First-principles data

HfSnGe2Si2N8 [P1] by PET-OMAD-S (machine-learned potential) → average volume per atom 11.7 Å3/atom
K4PbI6 [Pbam] by DFT (PBEsol) → average volume per atom 40.6 Å3/atom
InAlP2 [P-4m2], (100) surface, 6.0 Å film by HSE06@PBE → theoretical lowest direct bandgap 1.462 eV; vs expt.: Al0.5In0.5P (alloy, F-43m): smallest direct gap 2.61 eV (film, 6e+17 carriers per cm³, p-type cladding layer in laser structure, photoreflectance)
β-Zr [Im-3m] by DFT (PBE) → a-axis length 3.574 Å, volumetric mass density 6.636 g/cm3, average nearest-neighbor distance ⟨dNN⟩ 3.095 Å, mean bond length at the Zr site for 8-fold coordination 3.095 Å; vs expt.: a = 3.609 Å (β, bcc, above 863 C), density 6.45 g/cm³ (β, high-temperature phase, first solid formed on freezing)